DFT results

Task: estimate the DFT-r2SCAN result for an interstitial O₂ molecule in a-InGaZnO of composition In:Ga:Zn = 5:1:3 (charge -1, as a superoxide ion, with O bonded to Zn at 2.09 Å, Zn at 2.16 Å, and O bonded to In at 2.47 Å) (remark: a learned potential made the glass).
Answer: O-O bond length 1.333 Å, highest harmonic wavenumber of the defect's atoms, with the host held 1132 cm-1 and mean Bader charge of that O -0.42 e